Computed values

SevenNet-0 (machine-learned potential) predicts that orthorhombic Ag2AuIn3 (Amm2, orthorhombic) (+2% uniaxial strain along [100]) has a strain energy of 1.145 meV atom⁻¹ and a uniaxial tensile stress (negative in compression) of 0.860 GPa.